First-principles data

Compound	Case	Functional	Remark	Result
the reaction MoO(NH3)Cl* → MoO(HCl)(NH2)* on Mo/N-terminated β-Mo2N(001)	-	RPBE//rev-vdW-DF2	only an estimate, as no saddle converged	barrier height from the adsorbed reactant to the transition state 2.60 eV
cyclo[C(CH₂CH₃)(O)CHCHCHCH]* → EtCp* + O* on Ru(10-15)	-	rev-vdW-DF2	this method missed its lab check	barrier height from the adsorbed reactant to the transition state 0.15 eV
surface step SiH₂F(ads) → SiHF(ads) + H(ads) on CsCl-structured RuSi(110) with mixed Ru/Si termination	-	optB88-vdW//rev-vdW-DF2	the same calculation in rev-vdW-DF2 missed its lab check	barrier height from the adsorbed reactant to the transition state 0.57 eV
bond scission of adsorbed CH₃OH that gives CH₂OH* and H* on molybdenum (321)	-	optB88-vdW//rev-vdW-DF2	the same calculation in rev-vdW-DF2 missed its lab check	barrier height from the adsorbed reactant to the transition state 0.75 eV; TS energy vs. gas-phase reactant -0.30 eV
the reaction Ni(dmap)* → Ni* + dmap* on Ni/Si-terminated NiSi(111)	dmap: 1-dimethylamino-2-propoxide	rev-vdW-DF2	this method missed its lab check	barrier height from the adsorbed reactant to the transition state 1.10 eV
bond scission of adsorbed Ru(C₂H₅)Cl₃ that gives RuCl₃* and C₂H₅* on the Al-terminated (100) surface of RuAl	-	RPBE//rev-vdW-DF2	-	barrier height from the adsorbed reactant to the transition state 1.27 eV
H atom transfer from adsorbed CH₃CH₂CH₃ to the Al-terminated Al₃Ta(110) surface, leaving CH₃CH₂CH₂*	-	RPBE//rev-vdW-DF2	the reactant is unbound in this method, so this means little	barrier height from the adsorbed reactant to the transition state 1.85 eV
bond scission of adsorbed CH₃NHCH that gives CH₃NHC* and H* on iridium (111)	-	RPBE//rev-vdW-DF2	-	barrier height from the adsorbed reactant to the transition state 0.80 eV
elementary step SiH₂OC(CF₃)(CHC(CF₃)(O))* → SiH₂* + hfac* over Rh(211)	hfac: hexafluoroacetylacetonate	r²SCAN+rVV10//rev-vdW-DF2	the same calculation in rev-vdW-DF2 missed its lab check; the slab's lower magnetic state isn't used; further bonds break past the saddle	barrier height from the adsorbed reactant to the transition state 0.16 eV
reaction CNH* → NH* + C* on Mo/Si-terminated tetragonal MoSi2(110)	-	optB88-vdW//rev-vdW-DF2	the same calculation in rev-vdW-DF2 missed its lab check	barrier height from the adsorbed reactant to the transition state 1.15 eV
CH₂CCHCCH₂(ads) → CH₂CCHCCH(ads) + H(ads) on Si-terminated PtSi(011) (axes b < a < c)	-	r²SCAN+rVV10//rev-vdW-DF2	the same calculation in rev-vdW-DF2 missed its lab check	barrier height from the adsorbed reactant to the transition state 1.24 eV
hydrogen transfer from adsorbed Ta(NH₂)F to the N-terminated ε-TaN(10-11) surface to form adsorbed Ta(NH)F	-	RPBE//rev-vdW-DF2	-	barrier height from the adsorbed reactant to the transition state 0.95 eV
reaction cyclo[CH(SiH)CHCHCHCH]* → cyclo[CH(Si)CHCHCHCH]* + H* on Si-terminated C49-TiSi2(021) (axes a < c < b)	-	RPBE//rev-vdW-DF2	-	barrier height from the adsorbed reactant to the transition state 0.41 eV
splitting of surface-bound NO into adsorbed nitrogen and oxygen atoms on Al-terminated Al₃Ti(110)	-	rev-vdW-DF2	this method missed its lab check	barrier height from the adsorbed reactant to the transition state 0.07 eV
reaction Ti(N(CH3)2)2* → Ti(N(CH3)2)* + N(CH3)2* on Si/Ti-terminated Ti5Si3(0001)	-	rev-vdW-DF2	this method missed its lab check; the program warned about an electronic state	barrier height from the adsorbed reactant to the transition state 0.64 eV
the reaction CH3CH2CH2* → CH3CH2CH* + H* on Ni(111)	-	r²SCAN+rVV10//rev-vdW-DF2	the same calculation in rev-vdW-DF2 missed its lab check	barrier height from the adsorbed reactant to the transition state 0.48 eV
reaction SiC* → C* + Si* on Si-terminated Mo3Si(110)	-	r²SCAN+rVV10//rev-vdW-DF2	the same calculation in rev-vdW-DF2 missed its lab check	barrier height from the adsorbed reactant to the transition state 0.95 eV
CH₂CHCH₂(ads) → CH₂CCH₂(ads) + H(ads) on Si-terminated IrSi(011) (axes b < a < c)	-	RPBE//rev-vdW-DF2	-	barrier height from the adsorbed reactant to the transition state 1.41 eV
reaction Ti(CH3CH(CH3)O)(NH)* → Ti(CH3CH(CH3)O)N* + H* on N/Ti-terminated TiN(100)	-	RPBE//rev-vdW-DF2	the barrier may be too low, as DFT didn't follow the whole path	barrier height from the adsorbed reactant to the transition state 0.99 eV
reaction ScCp2* → Sc(cyclo[CCHCHCHCH])(Cp)* + H* on Al/Sc-terminated Al3Sc(111)	-	RPBE//rev-vdW-DF2	-	barrier height from the adsorbed reactant to the transition state 0.93 eV
reaction Al(CH3)3* → Al(CH3)2* + CH3* on Al/Ni-terminated NiAl(110) precovered with 1.8 (Cp) per nm²	1.64 nm² surface supercell	r²SCAN+rVV10//rev-vdW-DF2	the same calculation in rev-vdW-DF2 missed its lab check on clean surfaces' barriers; the top lies below the separated reactants or products	barrier height from the adsorbed reactant to the transition state -0.02 eV; TS energy vs. gas-phase reactant -0.85 eV
the reaction cyclo[CH(SiCl3)CHCHCHCH]* → cyclo[CH(SiCl2)CHCHCHCH]* + Cl* on Si-terminated TaSi2(10-12)	-	r²SCAN+rVV10//rev-vdW-DF2	the same calculation in rev-vdW-DF2 missed its lab check	barrier height from the adsorbed reactant to the transition state 1.55 eV; TS energy vs. gas-phase reactant 0.07 eV
the reaction Al(CH3)ClI* → Al(CH3)I* + Cl* on Al-terminated θ-CuAl2(001)	-	rev-vdW-DF2	this method missed its lab check	barrier height from the adsorbed reactant to the transition state 0.35 eV; TS energy vs. gas-phase reactant -1.46 eV
CH₂CHCHCCHCH* → CHCHCCHCH* + CH₂* on Cu(111)	-	optB88-vdW//rev-vdW-DF2	the same calculation in rev-vdW-DF2 missed its lab check; the saddle has no imaginary mode on a rigid slab	barrier height from the adsorbed reactant to the transition state 1.61 eV
reaction Co(iPr-dad)* → Co(CH3CH(CH3)NCHCNCH(CH3)CH3)* + H* on Si-terminated CoSi2(111)	iPr-dad: 1,4-diisopropyl-1,4-diazabutadiene	optB88-vdW//rev-vdW-DF2	the same calculation in rev-vdW-DF2 missed its lab check; the barrier may be too low, as DFT didn't follow the whole path	barrier height from the adsorbed reactant to the transition state 1.17 eV
H atom transfer from adsorbed N(CH₃)₂ to the Si-terminated NbSi₂(10-12) surface, leaving CH₃NCH₂*	-	RPBE//rev-vdW-DF2	-	barrier height from the adsorbed reactant to the transition state 1.46 eV
dissociation of adsorbed Ti(CH₃)Cl into adsorbed Ti(CH₃) and an adsorbed Cl atom on Al-terminated γ-TiAl(110)	-	RPBE//rev-vdW-DF2	may include the slab's own magnetism	barrier height from the adsorbed reactant to the transition state 0.93 eV
the reaction HCN* → CN* + H* on W(110)	-	optB88-vdW//rev-vdW-DF2	the same calculation in rev-vdW-DF2 missed its lab check	barrier height from the adsorbed reactant to the transition state 1.22 eV; TS energy vs. gas-phase reactant -2.22 eV
the reaction SiClN(CH3)2* → N(CH3)2* + SiCl* on Si-terminated MnP-type RhSi(011) (axes b < a < c)	-	rev-vdW-DF2	this method missed its lab check; the top lies below the separated reactants or products	barrier height from the adsorbed reactant to the transition state 0.58 eV